First-principles data

| Compound | System | Method | Remark | Energy relative to AbC AcA stacking [meV per unit cell] | Interlayer spacing d (between the facing atomic planes) [Å] | Electrostatic potential jump from the vacuum below to the vacuum above [mV] |
|---|---|---|---|---|---|---|
| antiparallel bilayer of H-WTe2 on PtS2 with its upper layer shifted 5/12 of the cell's long diagonal from AbC CbC stacking | sites lettered from the bottom, anions in capitals, strained to a common lattice, AbC AcA is at 1/3 | r2SCAN+rVV10 | not checked against measurements | 16.13 | 3.253 | 357.3 |